First-principles data

1. ZnSe (zinc(II) selenide) (P4<sub>2</sub>/mnm, tetragonal), (001) facet, 12.0 Å film: r2SCAN+D3(BJ) ionization energy 5.97 eV; vs experiment: ZnSe (F-43m): ionisation energy 6.7 eV (approximate value)
2. La<sub>2</sub>ScIr<sub>4</sub>Ga<sub>3</sub> (C222, orthorhombic), Ba dopant on a La site, 1 in 6: MS0 (remark: doubtful: it includes the strain energy of another functional's geometry) energy of substitution 1.62 eV